Calculated properties

bare Ru(0001) versus methylated amorphous SiO<sub>2</sub> (a model of SiOCH), with 2.8 Si-CH<sub>3</sub> and 1.4 OH per nm², initial uptake of (1,3-cyclohexadiene)(p-cymene)ruthenium after the inhibitor acetylacetone (enol) (100 Pa; a full layer wherever it stays), P<sub>prec</sub> = 10 Pa
functional: transition-state theory on rev-vdW-DF2//r²SCAN+rVV10 (no better than guessing on published processes)
remark: this method missed its lab check on sticking probabilities; first steps on ideal surfaces, not a film's selectivity; one patch of a glass that a learned potential made; the limits are for a further step that takes 1 s or no time; the slab may have a lower form; this approach missed its lab check on selectivity; uptake on Ru(0001) is rough; uptake on SiOCH may be too low
lower bound on log10 of the ratio of uptake rates, Ru(0001) to SiOCH, at 150 °C: -8.6
lower bound on log10 of the ratio of uptake rates, Ru(0001) to SiOCH, at 250 °C: -6.9
lower bound on log10 of the ratio of uptake rates, Ru(0001) to SiOCH, at 350 °C: -5.7
upper estimate of log10 of the uptake rate on Ru(0001) relative to SiOCH at 150 °C: -2.3
upper estimate of log10 of the uptake rate on Ru(0001) relative to SiOCH at 250 °C: 0.7
upper estimate of log10 of the uptake rate on Ru(0001) relative to SiOCH at 350 °C: 2.8